Simulation summary

formula, system, theory, remark, "strongest-binding-site segregation energy, relative to the most stable site in bulk Ru (negative if bound) [eV]"
Al at the Σ7 (0001) twist grain boundary in hcp Ru, 0.75 solute atoms per nm², r2SCAN meta-GGA, this method missed its lab check, -0.57